Crystal, System, Functional, Remark, "Minimum segregation energy over all sites, relative to a substitutional site in bulk Si (negative if bound) [eV]"
B substituting for Si at the Σ3 (112)[1-10] symmetric tilt grain boundary in diamond-cubic Si, "q = 0, 1 solute atom per 1.45 nm²", PBEsol, "not checked against measurements; its zero is rough, as the thin grains aren't like the bulk; a carrier is delocalized, so it depends on the cell's size", -0.16